GGA-PBEsol run on clean Si(001)-2×1, band of the wag of NH2 bonded to Si (one mode per cell) at the reacting site after the step NH3(g) → NH2* + H* (at the two atoms of one dimer (bare Si and bare Si)), 2.4 nm² cell (remark: the product may have lower forms) finished: ν̃_harm = 374 cm⁻¹